First-principles data

We ran HSE06 on MoAl₃ in Fmmm, #69 and found that its theoretical band gap is 0.00 eV. Measurements on MoAl3 (phase not stated) find a band gap of 0 eV (metallic, no gap).